r2SCAN+SOC gives Al replacing Mg (Al_Mg) (11-fold site) in Mg9Si5 in P63/m (1/18 substitution) (remark: doubtful: it includes the strain energy of another functional's geometry) a substitution energy of 1.02 eV. PBEsol gives a thin film exposing the (10-10) face of GaF3 (gallium fluoride) (≈7 Å thick, F → Br substitution at the outermost F sites) an electron affinity of 4.34 eV. DD-r2SCANH predicts that Al replacing In (Al_In) in Ag2F7InMg in Imma (1/4 substitution) has a calculated widest gap near the Fermi level of 6.035 eV and a calculated gap between filled and empty levels of 6.035 eV. r2SCAN gives the (10-10) surface plane of IrRu2Sc3 in P-3m1 (11.7 Å slab) a mean distance to the nearest neighbour of 2.686 Å, a distance between the film's outermost nuclei of 10.33 Å and a shortest distance between two atoms of 2.584 Å. MACE-MPA-0 (machine-learned potential) predicts that Si substituting for As (site 2 of 2) in Ga5N2PAs2 in R3m (1 in 8) has a substitution energy of 1.10 eV. HSE06 gives the (100) surface plane of MgNiSi in P4/nmm (3.8 Å slab) a density of states within about 0.2 eV of the Fermi level of 0.471 states/eV per atom. PET-OMAD-S (machine-learned potential) gives Bi replacing Ge (Bi_Ge) (next to 2 Ge and 2 Sn) in ordered Sn0.5Ge0.5 in Cm (1/18 substitution) a substitution energy of 0.41 eV. r2SCAN gives N replacing O (N_O) (4-fold site) in AuO2Sr in C2/m (1/12 substitution) a net spin moment of the cell of 1 μB and a largest spin moment on one atom of 0.602 μB. PBEsol gives the (11-20) surface plane of AgCo2Ru in P3m1 (6.6 Å slab) a work function of 4.52 eV. PBEsol gives Zn replacing Co (Zn_Co) in CCoPtY2 in P4/mmm (1/6 substitution) a substitution energy of 1.06 eV. MS-B86bl gives AuBaPd2 in R-3m (remark: doubtful: it includes the strain energy of another functional's geometry) a formation energy of -0.52 eV per atom. r2SCAN+SOC predicts that the (11-20) surface plane of AuSiY in P-6m2 (4.3 Å slab) has a density of states within about 0.2 eV of the Fermi level of 0.832 states/eV per atom. SOGGA predicts that Al3Rh2Ti in P4/mmm has a calculated band gap of 0.00 eV. r2SCAN predicts that a thin film exposing the (10-10) face of AlMgY (≈9 Å thick, Y → Lu substitution at the outermost Y sites) has a density of states within about 0.2 eV of the Fermi level of 1.038 states/eV per atom. HSE06 predicts that the (110) surface plane of CrF8Sc2 in C2/m (5.1 Å slab) has an ionization potential of 7.43 eV. r2SCAN+SOC predicts that a neutral Al vacancy in Sc2Ga2Al in P4/mbm (30-atom cell) has a density of states within about 0.4 eV of the Fermi level of 0.478 states/eV per atom. WC gives the (010) surface plane of BrCl2LiMg in P21/m (9.4 Å slab) (remark: doubtful: it includes the strain energy of another functional's geometry) a surface energy of 0.32 J/m². MACE-MPA-0 (machine-learned potential) predicts that CuHg2InSe4 in Cm has a formation energy of -0.31 eV per atom. r2SCAN gives Al3AsInSb3 in Cm a bulk modulus of 57 GPa. LDA gives a thin film exposing the (001) face of Ca3In4Ni4 (≈8-Å-thick layer with the outermost In substituted by Zn, indices in the ordered crystal's lattice basis) a work function of 3.25 eV. r2SCAN predicts that a neutral vacancy on the Ca sublattice (V_Ca) in AlCaOY2 in P4/mmm (30-atom cell, μi = μi(pure element)) has a formation energy of 0.69 eV. HSE06 gives AlAsGa2N2 in Pm a density of states within about 0.4 eV of the Fermi level of 0.050 states/eV per atom. PET-MAD-S 1.6 (machine-learned potential) predicts that Ca4YSe5 in I4/mmm has an elastic constant C44 of 26.43 GPa, a Poisson's ratio (Hill average) of 0.231, a longitudinal speed of sound in a polycrystal of 4.902 km/s, a transverse speed of sound in a polycrystal of 2.899 km/s and an elastic Debye temperature of 323.8 K. vdW-DF2 predicts that Lu3O4P4YZn4 in Pm (remark: doubtful: it includes the strain energy of another functional's geometry) has a formation energy of -1.94 eV per atom.